{"formula": "supported Re cluster (3 atoms) on clean TiO2(110) in the rutile structure", "case": "lowest-energy structure found, unreacted with the surface", "xc": "GGA-PBEsol", "remark": "the same calculation in r2SCAN+rVV10 missed its lab check; depends on the slab's thickness", "energy per atom relative to the bulk metal [eV]": 3.26, "E_bind per atom, free-atom reference (positive = stable) [eV]": 5.53}